Q: What does r2SCAN+rVV10 give for an unsupported 6-cation-layer Hf0.5Zr0.5O2 (001) slab cleaved from the tetragonal P42/nmc phase (indexed on a 3.6 × 3.6 × 5.2 Å cell, Hf and Zr in alternate planes, with 2 HF taken up on each face per 26 Å² cell) (remark: the same calculation in HSE06 missed its lab check; it may have no barrier to the lower form; sensitive to the arrangement of H; only metastable; the k-mesh can miss a band edge)?
A: The bulk-referenced ionization potential (average of the two surfaces) is 8.03 eV.

Task: estimate the HSE06 on r2SCAN+rVV10 geometries result for an antipolar o-ZrO2 (100) film (Pbca, freestanding, 8 cation layers thick) (indexed on a 10.1 × 5.3 × 5.1 Å cell, bare) (remark: this method missed its lab check; the k-mesh can miss a band edge).
Answer: bulk-referenced ionization potential (average of the two surfaces) 8.50 eV

Q: What does one-shot HSE06 on r2SCAN+rVV10 orbitals and geometries give for a freestanding (010)-oriented HfO2 thin film 4 cation layers thick, cut from the ferroelectric orthorhombic Pca2_1 phase (polar axis c, with 2 H2O taken up on each face per 26 Å² cell) (remark: not checked against measurements; sensitive to the arrangement of H; the k-mesh can miss a band edge)?
A: The ionisation potential averaged over the two faces is 8.12 eV, the electron affinity E_vac − E_C (avg. of both sides) is 1.71 eV and the calculated band gap E_g (counting any surface states) is 6.41 eV.